Calculated properties

[PBEsol] tetragonal SnGe₉ [I4̄m2, tetragonal], v_{Ge}× center (site 1 of 5), supercell of 30 atoms, under germanium-rich conditions: E_f = 2.4 eV